DFT results

We ran GGA-PBEsol on Y₃Ca₃P₃TeS₂ in No. 8 and found that its energy of formation is -1.74 eV/atom. When a (100) slab of Ti₂HfN in No. 65 (d_slab = 9.1 Å) is calculated with HSE (remark: doubtful: it includes the strain energy of another functional's geometry), the surface energy is 2.07 J/m2. When a neutral V vacancy (site 1 of 3) in MoV3Se8 in Pm (24-atom cell, from the pure elements) is calculated with r2SCAN+rVV10, the defect formation energy is 4.34 eV. We ran HSE on Pb substituting for Cd in Cd2SnO4 in Pbam (1 in 8) and found that its calculated widest gap near the Fermi level is 1.797 eV and its calculated gap between filled and empty levels is 1.797 eV. We ran r²SCAN on Pd₂Cr₅V in No. 115 and found that its volume is 12.6 Å³/atom. When MoCsO₃ in No. 11 is calculated with BLYP, the largest spin moment on one atom is 0.829 μB. When a (110) slab of PdTaTiHf in No. 99 (d_slab = 4.6 Å) is calculated with LDA, the density of states within about 0.2 eV of the Fermi level is 1.265 states/eV per atom. When the (110) surface of Ti5NbCo4 in P4/mmm (6.3 Å film) is calculated with GGA-PBEsol, the density of states within about 0.2 eV of the Fermi level is 0.889 states/eV per atom, the spin polarisation near the Fermi level is -3.37 % and the largest spin moment on one atom is 0.248 μB.